- manganese iron nitride (MnFe4N5) in #44: r2SCAN ΔE_f -0.2 eV/atom
- zirconium tin oxide (ZrSnO4) in #65: r2SCAN ΔE_f -2.8 eV/atom